wurtzite gallium mononitride, (Mn<sub>Ga</sub> + F<sub>N</sub>) complex, net spin 4 μB at charge +2 and 5 μB at charge +1; r2SCAN + one-dimensional multiphonon theory with HSE06 coupling (remark: from an extrapolated curve; other routes probably dominate; such values missed their lab check badly, and real capture can be far faster); direct NMP electron capture cross section, 300 K, charge state +2: 2.9e-18 cm²